We ran vdW-DF on NiRu7 (Fm-3m, #225) (remark: doubtful: it includes the strain energy of another functional's geometry) and found that its formation energy per atom is 0.18 eV per atom.
We ran r²SCAN on CeY3Rh4P4 (C2, #5) ((001)-plane biaxial strain: +2%) (remark: doubtful: the average over energy may be far from the value at the Fermi level itself, and can even change the other way) and found that its electronic density of states near the Fermi level (within about 0.4 eV) is 0.872 states/eV per atom.
When Ti2NbCo3 (Amm2, #38) is calculated with BEEF-vdW (remark: doubtful: it includes the strain energy of another functional's geometry), the formation energy per atom is 0.09 eV per atom.
When POCl3 (Pmn2_1, #31) is calculated with r²SCAN+D3(BJ), the median optical transition energy is 10.59 eV.
We ran PBEsol on AuIn2SnBi (P3m1, #156) ((0001)-plane biaxial strain: +1.5%) and found that its volume per atom is 27.0 Å3/atom.
We ran r²SCAN on Ba2PbTe3 (P-3m1, #164) and found that its hole effective mass mh* harmonically averaged over directions is 0.578 m_e.
When LiLuH4 (I41/a) is calculated with r²SCAN, the volume per atom is 10.0 Å3/atom.
When Cd3Hg2Zn3S8 (P3m1, #156) (-0.5% [0001] uniaxial strain) is calculated with Stillinger-Weber (force field), the volume per atom is 22.8 Å3/atom.